{"formula": "fluorite-type lanthanum dihydride", "sg": "Fm3̄m", "case": "(110) biaxial strain, ε = +1%", "measured": "unstrained LaH2 (Fm-3m): density 5120 kg/m³", "xc": "r2SCAN meta-GGA", "crystal density [g/cm3]": 5.071, "average nearest-neighbor distance ⟨dNN⟩ [Å]": 2.460, "minimum first-shell distance around La [Å]": 2.460, "distance from lanthanum to the furthest atom in its first coordination sphere [Å]": 2.471, "lattice strain perpendicular to the (110) planes [%]": -0.541}
{"formula": "La₂CuSiAl₆", "sg": "P4mm", "xc": "r2SCAN meta-GGA", "crystal density [g/cm3]": 4.434, "average nearest-neighbor distance ⟨dNN⟩ [Å]": 2.654, "a-axis length [Å]": 4.297, "unit-cell edge length c [Å]": 10.78, "mean distance between the silicon site and the 5 closest atoms [Å]": 2.572}
{"formula": "GaInSSe₂", "sg": "Cc", "xc": "HSE06 hybrid DFT", "crystal density [g/cm3]": 4.622, "average nearest-neighbor distance ⟨dNN⟩ [Å]": 2.346, "a-axis length [Å]": 6.958, "unit cell dimension b [Å]": 11.87, "unit-cell edge length c [Å]": 6.943, "lattice angle β of the conventional cell [deg]": 110.2}
{"formula": "BeHg4Te5", "sg": "I-4", "xc": "r2SCAN meta-GGA", "crystal density [g/cm3]": 7.443, "average nearest-neighbor distance ⟨dNN⟩ [Å]": 2.650, "a-axis length [Å]": 10.06, "unit-cell edge length c [Å]": 6.393, "mean separation ⟨d⟩ between mercury and its 4 closest neighbors [Å]": 2.843}
{"formula": "Ca₄SbAs", "sg": "P4/mmm", "xc": "r2SCAN meta-GGA", "crystal density [g/cm3]": 3.210, "average nearest-neighbor distance ⟨dNN⟩ [Å]": 3.068, "a-axis length [Å]": 5.059, "unit-cell edge length c [Å]": 7.217, "mean distance between the calcium site and the 10 closest atoms [Å]": 3.396}
{"formula": "Al₆Ru₃TiHf₂", "sg": "Imm2", "xc": "DFT (PBEsol)", "crystal density [g/cm3]": 7.998, "average nearest-neighbor distance ⟨dNN⟩ [Å]": 2.640, "a-axis length [Å]": 4.380, "unit cell dimension b [Å]": 13.14, "unit-cell edge length c [Å]": 6.278, "mean separation ⟨d⟩ between titanium and its 8 closest neighbors [Å]": 2.614}
{"formula": "cubic niobium-three-tin", "case": "under uniaxial strain of -0.8% in the [001] direction", "measured": "unstrained Nb3Sn (Pm-3n): density 8.92 g/cm³", "xc": "r2SCAN meta-GGA", "crystal density [g/cm3]": 8.850, "average nearest-neighbor distance ⟨dNN⟩ [Å]": 2.703, "minimum first-shell distance around Nb [Å]": 2.609, "distance from niobium to the furthest atom in its first coordination sphere [Å]": 3.265, "avg. transverse strain εT [%]": 0.374}
{"formula": "Zn₃FeTi₂", "sg": "R3̄m", "xc": "DFT (PBEsol)", "remark": "doubtful", "crystal density [g/cm3]": 6.956, "average nearest-neighbor distance ⟨dNN⟩ [Å]": 2.576, "a-axis length [Å]": 4.868, "unit-cell edge length c [Å]": 12.13, "mean distance between the titanium site and the 16 closest atoms [Å]": 2.903}
{"formula": "NbRu2Al", "sg": "Fm-3m", "case": "+0.8% uniaxial strain along [001]", "xc": "r2SCAN meta-GGA", "crystal density [g/cm3]": 9.141, "average nearest-neighbor distance ⟨dNN⟩ [Å]": 2.668, "minimum first-shell distance around Ru [Å]": 2.668, "distance from ruthenium to the furthest atom in its first coordination sphere [Å]": 2.668, "avg. transverse strain εT [%]": -0.203}
{"formula": "InMgNO", "sg": "Pmc2₁", "xc": "r2SCAN meta-GGA", "crystal density [g/cm3]": 5.042, "average nearest-neighbor distance ⟨dNN⟩ [Å]": 2.044, "a-axis length [Å]": 3.469, "unit cell dimension b [Å]": 5.898, "unit-cell edge length c [Å]": 5.444, "mean distance between the magnesium site and the 4 closest atoms [Å]": 2.033}
{"formula": "GaSrPO", "sg": "P3m1", "xc": "r2SCAN meta-GGA", "crystal density [g/cm3]": 4.313, "average nearest-neighbor distance ⟨dNN⟩ [Å]": 2.144, "a-axis length [Å]": 3.902, "unit-cell edge length c [Å]": 5.966}
{"formula": "VSTe", "sg": "P3m1", "xc": "rVV10", "crystal density [g/cm3]": 5.096, "average nearest-neighbor distance ⟨dNN⟩ [Å]": 2.500, "a-axis length [Å]": 3.517, "unit-cell edge length c [Å]": 12.81, "mean distance between the vanadium site and the 6 closest atoms [Å]": 2.570}
{"formula": "BAl₄As₄Sb", "sg": "Imm2", "xc": "r2SCAN meta-GGA", "crystal density [g/cm3]": 4.045, "average nearest-neighbor distance ⟨dNN⟩ [Å]": 2.404, "a-axis length [Å]": 3.940, "unit cell dimension b [Å]": 3.945, "unit-cell edge length c [Å]": 28.54, "mean distance between the boron site and the 4 closest atoms [Å]": 2.266}
{"formula": "calcium dioxide (CaO₂)", "sg": "Cmcm", "measured": "CaO2 (I4/mmm): density 3.23 g/cm³", "xc": "r2SCAN meta-GGA", "crystal density [g/cm3]": 2.837, "average nearest-neighbor distance ⟨dNN⟩ [Å]": 1.799, "a-axis length [Å]": 4.463, "unit cell dimension b [Å]": 8.268, "unit-cell edge length c [Å]": 4.572, "minimum nearest-neighbour distance for Ca [Å]": 2.375}
{"formula": "BiCdNa", "sg": "F4̄3m", "xc": "r2SCAN meta-GGA", "crystal density [g/cm3]": 6.403, "average nearest-neighbor distance ⟨dNN⟩ [Å]": 3.072, "a-axis length [Å]": 7.096, "mean distance between the bismuth site and the 8 closest atoms [Å]": 3.072}
{"formula": "MoSSe", "sg": "Pnma", "xc": "r2SCAN meta-GGA", "crystal density [g/cm3]": 6.468, "average nearest-neighbor distance ⟨dNN⟩ [Å]": 2.486, "a-axis length [Å]": 9.224, "unit cell dimension b [Å]": 3.387, "unit-cell edge length c [Å]": 6.804, "mean distance between the molybdenum site and the 7 closest atoms [Å]": 2.545}
{"formula": "CdPt₂", "sg": "P3̄m1", "xc": "r2SCAN meta-GGA", "crystal density [g/cm3]": 17.05, "average nearest-neighbor distance ⟨dNN⟩ [Å]": 2.820, "a-axis length [Å]": 2.866, "unit-cell edge length c [Å]": 6.880, "mean distance between the cadmium site and the 12 closest atoms [Å]": 2.843}
{"formula": "Ge2Sn2S3Se", "sg": "Cm", "xc": "DFT (PBEsol)", "crystal density [g/cm3]": 5.228, "average nearest-neighbor distance ⟨dNN⟩ [Å]": 2.676, "a-axis length [Å]": 13.39, "unit cell dimension b [Å]": 3.942, "unit-cell edge length c [Å]": 6.810, "lattice angle β of the conventional cell [deg]": 99.57}
{"formula": "Ca₈BaP₆", "sg": "R3̄", "xc": "DFT (PBEsol)", "crystal density [g/cm3]": 2.630, "average nearest-neighbor distance ⟨dNN⟩ [Å]": 2.849, "a-axis length [Å]": 8.089, "unit-cell edge length c [Å]": 21.52, "mean separation ⟨d⟩ between phosphorus and its 7 closest neighbors [Å]": 2.997}
{"formula": "In₂AuPd", "sg": "Fm3̄m", "xc": "r2SCAN meta-GGA", "crystal density [g/cm3]": 11.86, "average nearest-neighbor distance ⟨dNN⟩ [Å]": 2.894, "a-axis length [Å]": 6.683, "mean distance between the gold site and the 8 closest atoms [Å]": 2.894}
{"formula": "V₂NbTaC₂", "sg": "P3m1", "xc": "r2SCAN meta-GGA", "crystal density [g/cm3]": 8.903, "average nearest-neighbor distance ⟨dNN⟩ [Å]": 2.090, "a-axis length [Å]": 3.014, "unit-cell edge length c [Å]": 9.480, "mean distance between the vanadium site and the 3 closest atoms [Å]": 2.045}
{"formula": "BaPb2SnTe4", "sg": "P2/m", "xc": "r2SCAN meta-GGA", "crystal density [g/cm3]": 6.686, "average nearest-neighbor distance ⟨dNN⟩ [Å]": 3.279, "a-axis length [Å]": 8.116, "unit cell dimension b [Å]": 4.693, "unit-cell edge length c [Å]": 8.163, "lattice angle β of the conventional cell [deg]": 109.4}
{"formula": "PbInSb", "sg": "P6₃mc", "xc": "r2SCAN meta-GGA", "crystal density [g/cm3]": 7.688, "average nearest-neighbor distance ⟨dNN⟩ [Å]": 3.073, "a-axis length [Å]": 4.411, "unit-cell edge length c [Å]": 11.38, "mean distance between the lead site and the 6 closest atoms [Å]": 3.252}
{"formula": "Sn₄CaS₅", "sg": "Immm", "xc": "HSE06 hybrid DFT", "crystal density [g/cm3]": 4.585, "average nearest-neighbor distance ⟨dNN⟩ [Å]": 2.876, "a-axis length [Å]": 4.101, "unit cell dimension b [Å]": 5.798, "unit-cell edge length c [Å]": 20.57, "mean separation ⟨d⟩ between tin and its 6 closest neighbors [Å]": 2.911}